First-principles data

monoclinic RhTeBr [C2/m], 2D slab, 2 layers | rVV10 | electron affinity 4.66 eV
orthorhombic Fr4RbBr5 [Immm], (0 0 1)-oriented surface, 12.8 Å film | GGA-PBEsol | electron affinity 1.95 eV
trigonal SnP2O6F2 [P-3], 2D slab, 1 layer | HSEsol | electron affinity 3.21 eV
monoclinic Ti2Se3 [P2_1/m], (0 1 0)-oriented surface, 5.3 Å film | r2SCAN meta-GGA | electron affinity 4.83 eV
orthorhombic RbAgO2 [Cmcm], (1 0 0)-oriented surface, 9.3 Å film | GGA-PBEsol | electron affinity 3.09 eV
GeS (germanium monosulfide), 2D slab | HSE06 hybrid DFT (remark: doubtful) | electron affinity 3.81 eV
tetragonal CdHg2Te3 [I-4m2], (1 0 0)-oriented surface, 9.2 Å film | HISS | electron affinity 4.00 eV
rhombohedral ScBr3 (scandium bromide) [R-3], 2D slab, 2 layers | rVV10 | electron affinity 4.40 eV
monoclinic BaV2O6 (barium metavanadate) [P2_1/c], (0 1 0)-oriented surface, 10.6 Å film | HSEsol | electron affinity 4.01 eV
Sb4STe5 [Cm], sheet, 1 layer | rVV10 (remark: doubtful) | electron affinity 4.48 eV
monoclinic RbGeF2Cl [P2_1/m], (0 1 0)-oriented surface, 12.0 Å film | SG4 | electron affinity 2.14 eV
monoclinic In5GaTeSe5 [Cm], 2D slab, 2 layers | PBEsol+D3(BJ) (remark: doubtful) | electron affinity 4.54 eV
CsYCdBr6 [P312], (11-20) surface, 3.6 Å film | optB88-vdW | electron affinity 3.13 eV
orthorhombic Ba5P4 [Cmce], (0 0 1)-oriented surface, 12.5 Å film | HSE12s | electron affinity 1.17 eV
InGa3PSb3 [P1], (010) surface, 4.3 Å film | HSE06 hybrid DFT | electron affinity 3.57 eV
trigonal MgCd3Zn2S6 [P31m], (10-10)-oriented surface, 17.9 Å film | HSE12 | electron affinity 3.63 eV